Simulation summary

- Ba6Al2TeO12 (space group Fmmm): r2SCAN+rVV10 bulk modulus 90 GPa
- TbMnSi (terbium manganese silicide) (space group P4/nmm): DFT-r2SCAN bulk modulus 86 GPa
- olivine-type Ca2SiSe4: DFT-r2SCAN bulk modulus 38 GPa
- Sc3SiB6 (space group Imma): DFT-r2SCAN bulk modulus 177 GPa
- MgZr8Al2Pb4N4 (space group Pm): DFT-PBEsol bulk modulus 96 GPa
- CaHfN2 (calcium hafnium nitride) (space group Fd-3m): DFT-r2SCAN bulk modulus 185 GPa
- V7O8 (space group I-42m): DFT-r2SCAN bulk modulus 166 GPa
- Fe2PN3 (space group Cmc21): DFT-r2SCAN bulk modulus 181 GPa
- Gd12Al16Hf3O48 (gadolinium aluminum hafnium oxide) (space group R-3): DFT-r2SCAN bulk modulus 165 GPa
- NaAgTa2O6 (sodium silver tantalum oxide) (space group C2/m): DFT-r2SCAN bulk modulus 85 GPa
- Zn3BePoTe3 (space group R3m): r2SCAN+rVV10 bulk modulus 52 GPa
- TiGe (titanium germanide) (space group Pnma): DFT-PBEsol bulk modulus 139 GPa
- LuCuO3 (space group Pnma): r2SCAN+U bulk modulus 152 GPa
- Dy2NiSi6 (dysprosium nickel silicide) (space group Cmce): DFT-r2SCAN bulk modulus 116 GPa
- V-phase Sc2AlSi2: DFT-r2SCAN bulk modulus 108 GPa
- YV31C32 (yttrium vanadium carbide) (space group Pm-3m): DFT-r2SCAN bulk modulus 302 GPa
- K-Pt-In compound K2Pt2In (space group P-3m1): r2SCAN+rVV10 bulk modulus 20 GPa
- ZrS (space group C2/m): DFT-r2SCAN bulk modulus 109 GPa
- Co8Mn7CrS16 (cobalt manganese chromium sulfide) (space group P-4): DFT-r2SCAN bulk modulus 65 GPa
- PbAs2O6 (space group C2/c): DFT-r2SCAN bulk modulus 37 GPa
- GdPSe (space group Pnma): DFT-r2SCAN bulk modulus 79 GPa
- Cd2BeO3 (cadmium beryllium oxide) (space group Cmc21): DFT-r2SCAN bulk modulus 138 GPa
- WMoO6 (tungsten molybdenum oxide) (space group Pmn21): r2SCAN+rVV10 bulk modulus 69 GPa
- Sc2TaC2Br (space group P63/mmc): DFT-r2SCAN bulk modulus 137 GPa